Calculated properties

formula  system  theory  remark  energy change on moving the solute from a substitutional site in bulk Rh to the most stable segregation site [eV]
Ta at the Σ9 (114)[1-10] symmetric tilt grain boundary in fcc Rh  one solute atom per 1.23 nm²  RPBE  the same calculation in r2SCAN missed its lab check  -0.36